| compound | symmetry | system | functional | remark | pair interaction energy E_int (negative values indicate attraction) [eV] |
|---|---|---|---|---|---|
| Li10Ga2SeS7 | Pm | far pair | DFT (LDA) | doubtful: it includes the strain energy of another functional's geometry | -0.007 |